Computed values

- amorphous In-Ga-Zn oxide (In:Ga:Zn = 2:3:1), O atom (bonded to 1 In, 2 Ga and 1 Zn at 1.89 to 2.27 Å), defect-free, quenched sample 8: r2SCAN with semicore states (remark: such values missed their lab check; a learned potential made the glass) ¹⁷O quadrupolar coupling constant C_Q 3.66 MHz
- surface reaction MoF6* + SiI3* → MoF5* + SiFI3* on an Si-terminated (10-11) slab of hexagonal MoSi2: harmonic transition-state theory on rev-vdW-DF2 (remark: this method missed its lab check on barriers; the surface itself rearranges; an adsorbate has partly split; a much lower path may exist; only an estimate, as no saddle converged; further bonds break past the saddle) log10(k_f/s⁻¹) at 200 °C, per site at unit coverages -7.8, log10(k_f/s⁻¹) at 300 °C, per site at unit coverages -4.3, log10(k_f/s⁻¹) at 400 °C, per site at unit coverages -1.9
- reaction Ru(cod)(CO)3* → Ru(CO)3* + cod* on Ru(0001) precovered with 7.5 O per nm², 1.59 nm² cell, cod: 1,5-cyclooctadiene: harmonic transition-state theory on rev-vdW-DF2 (remark: this method missed its lab check on clean surfaces' barriers; the barrier may be far too high, as the path may not begin at the reactant's lowest pose; only an estimate, as no saddle converged; may be too fast, as any rise to the separated fragments isn't counted) log10 of the probability of reaction per impinging gas molecule at 300 °C, provided the layer does not block it 0.0
- α-cristobalite SiO2(101) with 4.9 single Si-OH groups per nm², reaction O-InEt2* + O3 → O-InEt(OOOEt)* (oxidant's insertion; following O-H* + InEt3 → O-InEt2* + C2H6; the grafted In is bonded to one O and one OH of the surface), 1.63 nm² surface cell: r2SCAN+rVV10 (remark: not checked against measurements; its electronic state is in doubt; one determinant describes ozone poorly) transition-state energy relative to the separated reactants -1.10 eV, barrier for the reverse reaction 2.12 eV
- the Σ5 (670)/(9-20)[001] asymmetric tilt grain boundary in fcc Rh: RPBE (remark: not checked against measurements) work of separation, W_sep 3.04 J m-2
- amorphous organosilicate dielectric (SiCOH) with a CH2 bridge fraction of 0.25 (model composition Si32C16O48H32), reaction Si-C + HBr → Si-Br + H-C of one molecule with one Si-C bond, scissile bond of 1.87 Å chosen to give a low-energy transition structure, attacked Si center bearing 2 O and 2 C, departing C bearing 2 H and 2 Si, angled 108°, 108° and 120° from that bond: r2SCAN on r2SCAN+rVV10 geometries (remark: barely checked against measurements; the glass is a bond-switching model; probably about 0.2 eV too low, to judge by coupled cluster on molecules) relative TS energy ΔE_TS (w.r.t. the gas-phase reactant and guest-free glass) 1.26 eV, E_a (from the molecule's lowest state next to the bond) 1.15 eV
- a-SiO2/a-InGaZnO4 stack, In atom (bonded to 4 O at 2.00 to 2.47 Å and 1 N at 2.15 Å; bonded to the added N; 0.1 Å into the amorphous SiO2 from the interface) at an O vacancy with added N (charge 0; spin moment 1 μB; 1.3 Å into the amorphous InGaZnO4 from the interface) in a stack: hybrid DFT (HSE06) (remark: one small model of the interface) indium partial atomic charge (IAO scheme, ground state) 1.25 e
- the aqueous reaction H2O2 + Ge(OH)3(NHGeF3) → GeF3(OOH) + Ge(OH)3(NH2), undissociated molecules at 1 mol/L in pure water, no explicit solvent: PBE0-D3(BJ)/SMD//B3LYP-D4 (remark: checked against only a few measurements) ΔG at 25 °C 30.9 kJ mol⁻¹
- SiO2 on strain-free, (001)-oriented Si0.5Ge0.5, Ge dangling bond (backed by two Si and one Ge) (charge -1; 0.7 Å into the Si0.5Ge0.5 from the interface; nearest its centre are Ge at 0.0 Å, Si at 2.5 Å and Si at 2.5 Å) in a stack: PBEsol on HSE06 geometries (remark: atoms' shifts narrowly missed their lab check; one small model of the interface; the alloy is an ordered stand-in) initial-state contribution to the defect-induced O 1s binding-energy shift ΔE_B of an individual atom 3.4 Å from the defect center (algebraically higher of 2 distinct shifts at that distance) -0.52 eV, defect-induced ΔE_B(O 1s) (initial state, one atom 3.5 Å from the defect center, lower of 2 distinct values there) -0.61 eV, initial-state contribution to the defect-induced O 1s binding-energy shift ΔE_B of an individual atom 3.5 Å from the defect center (algebraically higher of 2 distinct shifts at that distance) -0.31 eV, initial-state Si 2p binding energy shift due to the defect, for a single atom 3.7 Å from the defect centre -0.31 eV, initial-state Ge 2p binding energy shift due to the defect, for a single atom 3.8 Å from the defect centre -0.34 eV, initial-state Si 2p binding energy shift due to the defect, for a single atom 3.8 Å from the defect centre -0.36 eV
- β-Ga2O3, Br replacing O, oxygen site having 3 gallium neighbours, mean distance 1.91 Å, excess of spin-up over spin-down worth 1 μB at charge +2 and 0 μB at charge +1: DD-r2SCAN (remark: one charge is never the lowest (negative U); from an extrapolated curve; such values missed their lab check) energy released on relaxing charge state +2 from the equilibrium geometry of charge state +1 to its own 1.24 eV, Huang-Rhys parameter for charge state +2, from the relaxed geometry of charge state +1 38
- HfZrO4 (space group Pc), Mg on Hf's site next to Ti on Hf's site, polar orthorhombic phase, Hf and Zr in alternate (001) planes, charge -1, spin 1/2, about C1 symmetry, nucleus: Mg with 6 O at 2.08 to 2.34 Å, part of the defect, 2.1 Å from the atom with the most spin: hybrid DFT (HSE06) (remark: this charge is never the stable one; the isotropic part lacks core polarization) ²⁵Mg isotropic hyperfine coupling constant 2.85 MHz, anisotropic ²⁵Mg hyperfine coupling constant b (A∥ = a + 2b) -0.25 MHz
- SiC (space group P63mc, No. 186), interstitial He at the core of the basal 30° Shockley partial dislocation with C core atoms, 4H polytype, Burgers vector 1/3⟨1-100⟩, line along ⟨11-20⟩, glide plane (0001), core structure: glide set, with its core atoms paired along the line, one defect per 12.3 Å of line: DFT (r2SCAN) (remark: this method missed its lab check in Si) E_b to the dislocation (q = 0, E_b > 0 attractive) 1.29 eV
- TaSi2 (space group P6222, No. 180), vacancy-mediated Sn diffusion, substitutional on the Si site, paired with V_Si: DFT (r2SCAN) Bader charge on Sn in the most stable configuration -0.12 e, local magnetic moment on Sn in the most stable configuration 0 μB, ΔV_rel (ground state) 7.5 Å^3, d_min(Sn-Ta) in the lowest-energy configuration 2.66 Å, d_min(Sn-Si) in the lowest-energy configuration 2.68 Å
- clean (-111)-oriented monoclinic ZrO2 surface, C atom (in C4H9S; bonded to 2 H and 2 C; 2.5 Å above the adsorbate-free surface's top heavy atom) of reacted BuSH (split into C4H9S (on Zr) and H (on O)), adsorbate coverage of 0.75 per nm²: r2SCAN+rVV10 (remark: other products may be lower) interatomic distance between bonded C and H atoms 1.10 Å, d_C-C 1.52 Å
- MeCp adsorbed on Al-terminated D023-ZrAl3(110): rev-vdW-DF2 shortest C–Al bond length between adsorbate and surface 2.18 Å, maximum C–C bond distance in the adsorbate 1.49 Å
- amorphous Al2O3 with 7.2 F per nm², surface F atom (bonded to 2 Al; 0.1 Å above the adsorbate-free surface's top heavy atom) beside reacted CF2 (split into CF (on Al and O) and F (on Al)), coverage 0.90 per nm²: r2SCAN+rVV10 (remark: one small patch, and a learned potential made the glass; the surface is metastable, as it has a lower form; other products may be lower) smallest bonded F–Al distance 1.80 Å, d_max(F–Al) 1.87 Å